First-principles data

bismuth thiobromide (P2_1/m), sheet, 3 monolayers | rVV10 | computed band gap 1.31 eV; vs lab value: bulk BiSBr (Pnma): optical gap 1.96 eV (optical absorption)
Ti5S4 (I4/m), (110) face, 19.7 Å slab | hybrid DFT (HSE06) | computed band gap 0.00 eV
CuFe4Hf5 (P4/mmm), (101) face, 9.1 Å slab | HISS | computed band gap 0.00 eV
GaScY2C2O2 (P2/m) | mBEEF | computed band gap 0.82 eV
Lu2CAt2 (P-3m1), sheet, 3 monolayers | rVV10 | computed band gap 0.00 eV
YBiSe (P4/nmm) | TASK | computed band gap 0.00 eV
ordered Sn0.5Ge0.5PtO4 (Immm) | WC | computed band gap 0.00 eV
SiC2N4 (Pn-3m) | hybrid DFT (HSE06) | computed band gap 5.59 eV